{"formula": "bare monoclinic HfO2(-111)", "case": "one impact of a neutral 25 eV Kr atom, incident along the normal, on a line that passes 0.80 Å from O 1.2 Å below the top and 1.59 Å from Hf 1.2 Å below the top, slab at 0 K, at the moment of the greatest force on the projectile", "xc": "r²SCAN molecular dynamics", "remark": "one trajectory, not a mean", "total force on the impinging particle [eV/Å]": 25.8, "distance r from the incident particle to the nearest Hf atom [angstrom]": 1.96, "depth of the incident particle beneath the highest host atom (negative when above) [angstrom]": 0.10, "E_kin,proj [eV]": 6.79}
{"formula": "β-Si3N4(0001) with 6.0 NH2 and 6.0 NH per nm²", "case": "reaction N-WCl4* + N2H4 → N-WCl3(NHNH2)* + HCl (co-reactant's ligand exchange; following N-H* + WCl5 → N-WCl4* + HCl; the grafted W is bonded to one N of the surface; one surface proton has also moved), 1.50 nm² cell", "xc": "RPBE//r²SCAN+rVV10", "remark": "r2SCAN+rVV10 missed its lab check on barriers; a lower path may exist", "reaction barrier, largest energy increase from a minimum to a saddle [eV]": 1.21, "transition-state energy relative to the separated reactants [eV]": 0.78, "ΔE‡_rev (referenced to an intermediate) [eV]": 0.98, "overall reaction barrier, maximum energy rise from any state to a subsequent state, including product desorption [eV]": 1.21}
{"formula": "decomposition of chemisorbed or physisorbed SiFI3 to surface-bound SiI3 and F on Co/Si-terminated CoSi2(110)", "xc": "harmonic transition-state theory on r²SCAN+rVV10//rev-vdW-DF2", "remark": "the same calculation in rev-vdW-DF2 missed its lab check on barriers; the path may rise further; only an estimate, as no saddle converged; further bonds break past the saddle", "log10 kf(200 °C) in s⁻¹": 12.1, "log10 kf(300 °C) in s⁻¹": 12.1, "log10 kf(400 °C) in s⁻¹": 12.1, "lg(k_rev/s⁻¹) at 300 °C, site-normalised, unit coverages": 3.4, "base-10 logarithm of the reactive sticking coefficient at 300 °C": 0.0}
{"formula": "N vacancy with added OH near the interface of Al2O3 on GaN(0001)", "case": "1.5 Å into the GaN from interface 1, the Ga face, (0001), of GaN against Al2O3", "xc": "HISS", "remark": "one site in one model; the defect moves or rebonds away from this site; includes a wider rearrangement of the stack; a lower state of another sort isn't counted; the passivant doesn't stay bonded at the defect; not checked against measurements", "Eb (positive = bound) vs. free OH radical, EF = E_VBM of GaN [eV]": 1.71}
{"formula": "transition state for the abstraction channel leading to Ta(CH2)(CH3)2Cl2 + H2O in the gas-phase reaction of Ta(CH3)3Cl2 with OH", "case": "doublet path", "xc": "ωB97X-D3(BJ)", "imaginary frequency magnitude [cm-1]": 1380, "Ta–O distance for the extra bond between the two reactants [angstrom]": 2.17, "Ta–O Mayer BO (additional inter-reactant bond)": 0.60, "q_Hirshfeld (first reactant fragment) [e]": 0.11, "total spin population on the atoms of the first reactant": 0.92}
{"formula": "amorphous Ga-Zn oxide (Ga:Zn = 1:5)", "case": "Zn atom (bonded to 4 O; to 5 O without the defect; 1.86 Å from the defect) at an O vacancy (charge 0; the missing O was bonded to 4 Zn; nearest metals Zn at 1.6 Å, Zn at 1.7 Å, Zn at 1.9 Å, Zn at 2.4 Å and Zn at 3.1 Å)", "xc": "r²SCAN", "remark": "not checked against measurements; a learned potential made the glass; with the core hole its sign may differ", "initial-state Zn 1s core-level binding energy shift relative to the Zn average in the defect-free film [eV]": 0.16, "defect-induced initial-state shift in the Zn 1s binding energy of the same atom [eV]": 0.34}
{"formula": "hafnium zirconate (HfZrO4)", "sg": "Pc", "case": "substitutional La impurity at the Hf site paired with a substitutional Si impurity at the Hf site, polar orthorhombic phase, Hf and Zr in alternate (001) planes, charge 0, spin 1/2, about C1 symmetry, nucleus: La with 8 O at 2.32 to 2.91 Å, part of the defect, 4.56 Å from the atom with the most spin", "xc": "DD-PBE0 on HSE06 geometries", "remark": "a lower, rearranged state exists", "N↑ − N↓ in the atom's Voronoi cell [electrons]": 0.007}
{"formula": "α-cristobalite SiO2(101) surface with 4.9 single silanol groups per nm²", "case": "C atom (in C12H31AlN3; bonded to 2 H, N and C; C-N 1.45 Å, C-C 1.53 Å; one of 4 alike) of reacted Al(NEt2)3 (turned into C12H31AlN3 (with H from the slab, on O)), coverage 0.61 per nm²", "xc": "r²SCAN ΔSCF on r²SCAN+rVV10 geometries", "remark": "not checked against measurements; other products may be lower", "core-level C 1s binding-energy shift (relative to C bonded to 2 H, N and C in gaseous Al(NEt2)3) [eV]": 0.07, "initial-state part of the C 1s shift (relative to C bonded to 2 H, N and C in gaseous Al(NEt2)3) [eV]": 0.59}